Computed values

the SiO2(10-10) surface in P3121 (α-quartz structure, 17.0 Å slab, relaxed in the 1×1 cell, a corrugated cut whose sides interlock by 1.15 Å, with O outermost on both sides) was studied in r2SCAN (remark: the slab may have begun to change phase, so it may depend on the thickness; may depend on the slab's thickness; may be a surface state), where its ionization potential, lower of its 2 distinct values equals 6.54 eV and its larger of the 2 distinct ionization energies equals 8.21 eV.
An ordered monolayer of the phosphonic acid C4H11O3P (R-PO(OH)2 → RPO3H* + H*, R = butyl, H* on a surface anion) on bare RuO2(110) surface was studied in optB88-vdW on rev-vdW-DF2 geometries (remark: this kind of calculation missed its lab check; r2SCAN+rVV10's magnetism here may be an artefact; at one density or more, not every molecule is bonded to the surface; at one density or more, a proton has passed between the heads, so the equation gives their average form; at one density or more, without spin, though the layer may be magnetic), where its molecular areal density of lowest energy per molecule (candidates 2.55, 3.4 and 5.1) equals 2.55 molecules/nm².
Within LDA, tetragonal ZrO2 (P42/nmc) whose cation sites are 3.12% La and 3.12% Sc and whose O sites are 1.56% vacant for charge compensation (stress-free, one quasi-random Zr30LaScO63 cell) (remark: not checked against measurements) is found to have a shortest pseudocubic lattice parameter of 5.050 angstrom, a length of the middle pseudocubic axis of 5.052 angstrom and a length of the longest pseudocubic cell edge of 5.110 angstrom.
Within rev-vdW-DF2, the step Ru(acac)2(CO)2* → Ru(acac)(CO)2* + acac* on an Ru(10-15) slab carrying 4.1 preadsorbed CH3 per nm² (1.69 nm² cell, acac: acetylacetonate) (remark: DFT didn't follow the whole path) is found to have a stretched Ru-O bond length in the TS geometry (bond breaking) of 2.26 angstrom, a TS imaginary mode frequency with a frozen slab (absolute value) of 50 cm⁻¹, a Bader charge on the adsorbate in the transition state (net) of -1.49 e and a zero-point vibrational energy correction to the forward reaction barrier of -0.02 eV.
Within PBEsol on rescaled r2SCAN geometries, a free-standing (100) slab, 0.56 nm thick, of palladium silicide (PdSi) in Pnma (8 atomic layers, both faces Si-terminated and cut 0.97 Å above the next Pd layer, 300 K, current along [001]) (remark: not checked against measurements) is found to have a width-normalised ballistic conductance for a chemical potential shift of -0.2 eV of 4.31 G₀/nm, a width-normalised ballistic conductance for a chemical potential shift of -0.1 eV of 3.61 G₀/nm, a width-normalised ballistic conductance for a chemical potential shift of +0.1 eV of 2.34 G₀/nm and a width-normalised ballistic conductance for a chemical potential shift of +0.2 eV of 2.36 G₀/nm.
the first intermediate in the aqueous cleavage of the Si-Ge bond of Si(GeH3)3-GeH3 (a cluster model of SiGe) by water (helped by NH3) (3 further explicit waters, etchant at 1 mol/L, associative path; at this point: adduct) was studied in B3LYP-D4/C-PCM, where its d(Si–Ge) for the bond to the leaving group equals 2.396 angstrom, its Si–O bond distance (new bond) equals 1.856 angstrom and its angle between the newly bound group and the leaving group at the reaction center equals 91 °.
An O atom (in CHO2; bonded to C, and to Ga of the surface; one of 2 alike) of reacted HCOOH (split into CHO2 (on Ga) and H (on N)) on bare GaN(10-10) surface (coverage 1.01 per nm²) was studied in r2SCAN ΔSCF on r2SCAN+rVV10 geometries (remark: its lab check passed, but had no case like this; other products may be lower), where its E_B(O 1s) (adsorbate-free surface E_vac = 0, calibrated to one experimental line) equals 537.71 eV.
A pair made of Li at an interstitial site and a Si substitutional in Ge (at the measured lattice, charge +1, atom: Ge with 3 Ge at 2.44 to 2.50 Å, 1 Si at 2.45 Å and 1 Li at 2.53 Å, 2.4 Å from the defect) was studied in PBEsol ΔSCF on r2SCAN geometries (remark: such values missed their lab check; one k-point can split like atoms by about 0.3 eV), where its Ge 2p binding energy shift with respect to the pristine bulk equals 0.31 eV.
the reaction NH3* + O* → NH2* + OH* on Al/Ru-terminated RuAl(110) was studied in optB88-vdW//rev-vdW-DF2 (remark: the same calculation in rev-vdW-DF2 missed its lab check; the barrier may be too low, as DFT didn't follow the whole path), where its E_a relative to separately adsorbed reactants equals 1.15 eV.
Within DD-RSH-CAM, Ag at an interstitial site in gallium antimonide (GaSb) (remark: a lower state may be missing; this method missed its lab check) is found to have a maximum stable charge state of 1 e and a minimum stable charge state of 0.00 e.
Within DD-PBE0 on HSE06 geometries, a Sc dopant on a Hf site in hafnium zirconium oxide (HfZrO4) in Pc (polar orthorhombic phase, Hf and Zr in alternate (001) planes, charge +1, spin 1, about C1 symmetry, nucleus: Zr with 7 O at 2.10 to 2.24 Å, 2.16 Å from the atom with the most spin) (remark: a lower, rearranged state exists) is found to have an e²qQ/h (⁹¹Zr) of 16.3 MHz and a spin density integrated over the atom's Voronoi cell of -0.014 electrons.
The recoil ejection of OH from the surface of hydroxylated MgO(111), with 13.1 bridging OH per nm² (kick along the outward normal to the group OH as a whole, which has 3 O-Mg bonds to the surface and whose O lies 0.96 Å below the highest atom, 0.91 nm² cell at 0 K) was studied in r2SCAN, where its mean length of its O–Mg bonds with the surface prior to the kick equals 2.02 angstrom, its O-H bond length within the group before the kick equals 0.96 angstrom, its sum of Bader charges over the group's atoms prior to recoil equals -0.85 e, its QTAIM charge of the kicked O atom prior to the kick equals -1.47 e and its pre-recoil average Bader net charge of the magnesium atoms bonded to it equals 1.67 e.